Simulation summary

C [Fd-3m], Be on C's site / DD-RSH-CAM / distance from the Be atom to its nearest neighbour, C (charge +1) 1.69 Å / displacement of the Be atom from the lattice site (charge +1) 0.01 Å / distance from the Be atom to its nearest neighbour, C (charge 0) 1.63 Å / displacement of the Be atom from the lattice site (charge 0) 0.06 Å / distance from the Be atom to its nearest neighbour, C (charge -1) 1.62 Å / displacement of the Be atom from the lattice site (charge -1) 0.06 Å